Simulation summary

When the (10-10) surface of Mo2Ga2C (P63/mmc) (ending in Ga (out of MoGa) over Mo (out of MoGa) and C) is calculated with r2SCAN, the surface energy is 1.59 J/m².

We ran r2SCAN on the (111) CaGa4O7 surface (C2/c) (outermost layer O, subsurface Ca, Ga and O) and found that its calculated gap at face is 2.86 eV.